Compound	System	Theory	Remark	Mean polar displacement of Ti along a [Å]	Mean polar displacement of Ti along b [Å]	Mean polar displacement of Ti along c [Å]
SrTiO3 (perovskite, 4 f.u. cell, 1 Ba in place of Sr)	(111) film at -2% biaxial strain, space group Pm, pseudocubic axes a ≤ b ≤ c	PBEsol	not checked against measurements; functionals disagree on how polar it is; for one orientation of the dopants; omits the quantum motion that keeps real SrTiO3 non-polar; includes local shifts around the defects	0.037	0.043	0.043